Computed values

1. monoclinic ordered MoSe1.5Te0.5 in P2/m: rev-vdW-DF2 volume 21.8 Å³ per atom
2. tetragonal Ca2Pt3CuAs4 in P-4m2: HSE06 density of states within about 0.4 eV of the Fermi level 0.274 states/eV per atom
3. AgAlTe2 in I-42d, Be substituting for Ag, 1 in 10: r2SCAN (remark: doubtful: it includes the strain energy of another functional's geometry) substitution energy 1.47 eV
4. tetragonal Ti3Ag(1 0 0) slab in P4/nmm, 8.6-Å-thick slab: PBEsol work function 3.60 eV
5. monoclinic Ca4Bi2AsPO12 in Cm: r2SCAN (remark: doubtful: two programs disagree under PBEsol) mean distance from As to its 4 nearest neighbours 1.703 Å
6. CuC4N2H4Cl2 in C2/m: PBEsol+SOC net moment 0.08 μB per atom
7. monoclinic W2Sn2S7Se in Cm, neutral sulfur monovacancy (V_S) (site 5 of 5), 36 atoms per supercell, pure elements as reference: PBEsol defect formation energy 1.43 eV
8. monoclinic KCdFCl2 in P21/m: r2SCAN lattice constant a 7.375 Å, lattice constant b 3.969 Å, lattice constant c 9.442 Å
9. monoclinic yttrium zirconate in C2/m, fluorine substitutional on oxygen (F_O) (4-fold site), substitution level 1/21: WC (remark: doubtful: it includes the strain energy of another functional's geometry) substitution energy 1.87 eV
10. tetragonal Ba5Sr4Mg(1 1 0) slab in P4/mmm, 12.3-Å-thick slab: PBEsol (remark: doubtful) density of states within about 0.2 eV of the Fermi level 1.480 states/eV per atom
11. monoclinic indium disilicate in C2/m, germanium substitutional on indium (Ge_In), substitution level 1/6: r2SCAN substitution energy 2.78 eV
12. monoclinic Ca2Rh2Sb(1 0 0) slab in C2/c, 14.4-Å-thick slab: r2SCAN surface energy 1.19 J/m²
13. monoclinic Ag4MnCoAl2S8 in C2: PBEsol net moment 0.40 μB per atom
14. tetragonal LaLiIn5 in P4/mmm: MACE-MPA-0 (machine-learned potential) volume 25.7 Å³ per atom
15. orthorhombic Sc2Cu2Sn in Cmmm: r2SCAN lattice constant a 4.183 Å, lattice constant b 13.16 Å, lattice constant c 3.298 Å, density 6.140 g/cm³, mean distance to the nearest neighbour 2.603 Å, shortest distance between two atoms 2.446 Å
16. monoclinic Hf2Ta3Sb4 in Cm: PBEsol energy of formation -0.26 eV per atom